First-principles data

| compound | space group | system | functional | remark | result | expt. |
|---|---|---|---|---|---|---|
| gold indium telluride AuInTe2 | P1, No. 1 | +1.6% isotropic strain within the (001) plane | PBEsol | doubtful | mean electronic relative permittivity 15.48; long-wavelength refractive index (mean over directions) 3.934 | AuInTe2 (chalcopyrite, I-42d): refractive index 3.3 (film, at 650 nm) |
| TaW2Mo intermetallic | C2/m, No. 12 | - | WC | - | density of states within about 0.2 eV of the Fermi level 0.373 states/eV per atom; mean Fermi velocity 7.579 10⁵ m/s | - |
| lanthanum zirconium cobalt silicide LaZrCo2Si2 | P-3m1, No. 164 | -3% isotropic strain within the (0001) plane | LDA | - | density of states within about 0.2 eV of the Fermi level 0.933 states/eV per atom | - |
| Zr3N2 | R3m | - | r²SCAN+rVV10 | - | energy of formation -1.62 eV per atom | - |
| niobium zinc tin carbide Nb4ZnSnC2 | P-6m2, No. 187 | - | SevenNet-0 (machine-learned potential) | without LO-TO splitting | top optical phonon 564 cm⁻¹ | - |
| Mg6Pd2Zn intermetallic | P-3m1, No. 164 | - | optB88-vdW | - | density of states within about 0.2 eV of the Fermi level 0.300 states/eV per atom | - |
| Ti4CN3 | Pmmm, No. 47 | - | r2SCAN | - | density of states within about 0.2 eV of the Fermi level 0.389 states/eV per atom; shear modulus (Hill average) 206.5 GPa; Young's modulus (Hill average) 499.7 GPa; Poisson's ratio (Hill average) 0.210; longitudinal speed of sound in a polycrystal 10.33 km/s; transverse speed of sound in a polycrystal 6.261 km/s | - |
| Zn7S3Te4 | Imm2, No. 44 | under +3% shear between [001] and [100] | PBEsol | - | lowest optical phonon at the zone centre (negative if imaginary) 36.52 cm⁻¹ | - |